| formula | space group | case | method | remark | isotropic ²⁵Mg hyperfine coupling a [MHz] | axial ²⁵Mg hyperfine coupling b (A∥ = a + 2b) [MHz] |
|---|---|---|---|---|---|---|
| alpha-Al2O3 | R-3c | La on Al's site next to Mg on Al's site, charge 0, spin 1/2, about C1 symmetry, nucleus: Mg with 6 O at 1.89 to 2.27 Å, part of the defect, 2.27 Å from the atom with the most spin | r²SCAN on HSE06 geometries | the isotropic part lacks core polarization | 2.21 | 0.13 |
| MgO | Fm-3m | Ga_Mg–N_O center, charge +1, spin 1/2, about C2v symmetry, nucleus: Mg with 5 O at 2.08 to 2.11 Å and 1 N at 2.22 Å, 2.22 Å from the atom with the most spin | r²SCAN on HSE06 geometries | the isotropic part lacks core polarization | 1.99 | -0.14 |